ωB97M-V/SMD//B3LYP-D4 with no outer waters predicts that aqueous [Bi(C6H4O2)2]⁻ (distorted seesaw, singlet, ligand bound by 4 phenolic O; ligand, in any protonation state: catecholate) has an orbital energy of the HOMO of -7.433 eV, a LUMO energy (may be a diffuse state) of 0.753 eV, a gas-to-solution transfer energy (continuum solvent model) of -255.4 kJ mol⁻¹ and a μ (center-of-mass origin) of 7.54 D. ωB97M-V/SMD//B3LYP-D4 with no outer waters gives the [TiF2(OH)2(H2O)2]⁻ anion in water (distorted octahedron, spin multiplicity 2) an orbital energy of the HOMO of -6.906 eV, a LUMO energy (may be a diffuse state) of 0.648 eV, a gas-to-solution transfer energy (continuum solvent model) of -401.9 kJ mol⁻¹ and a μ (center-of-mass origin) of 15.29 D. ωB97M-V/SMD//B3LYP-D4 with no outer waters predicts that [Hf(C6H5O)(OH)(H2O)6]2+ in water (dodecahedral, singlet, ligand bound by 1 phenolic O; ligand, in any protonation state: phenolate) has an orbital energy of the HOMO of -8.568 eV, a LUMO energy (may be a diffuse state) of 0.406 eV, a gas-to-solution transfer energy (continuum solvent model) of -902.9 kJ mol⁻¹ and a μ (center-of-mass origin) of 15.10 D. ωB97M-V/SMD//B3LYP-D4 with no outer waters gives [Au(C3H2O4)(OH)(H2O)] in water (square planar, singlet, ligand bound by 2 carboxyl O; ligand, in any protonation state: malonate) an orbital energy of the HOMO of -10.512 eV, a LUMO energy (may be a diffuse state) of -1.286 eV, a gas-to-solution transfer energy (continuum solvent model) of -146.3 kJ mol⁻¹ and a molecular dipole moment of 11.99 D. ωB97M-V/SMD//B3LYP-D4 with no outer waters gives [Hf(C2H3O2)2(OH)4]²⁻(aq) (distorted pentagonal bipyramidal, singlet, ligand bound by 3 carboxyl O; ligand, in any protonation state: acetate) an orbital energy of the HOMO of -9.858 eV, a LUMO energy (may be a diffuse state) of 0.928 eV, a gas-to-solution transfer energy (continuum solvent model) of -843.2 kJ mol⁻¹ and a μ (center-of-mass origin) of 10.15 D.